First-principles data

| formula | space group | theory | density of states at the Fermi level [per eV per atom] |
|---|---|---|---|
| B2 La3 Ni13 | No. 191 | r2SCAN | 0.47 |
| Cu3 Sc4 Zn1 | No. 47 | r2SCAN | 0.66 |
| Mg1 Pd3 Sn2 | No. 12 | r2SCAN | 0.28 |
| Sr3CuSn3 | C2/m | r2SCAN | 0.29 |